Calculated properties

According to WC, ordered Li$_2$Si$_{0.5}$Ge$_{1.5}$O$_5$ (P1) (remark: doubtful: it includes the strain energy of another functional's geometry) has a mixing energy relative to Li$_2$Si$_2$O$_5$ and Li$_2$Ge$_2$O$_5$ in the Ccc2 structure of 4.263 meV per atom.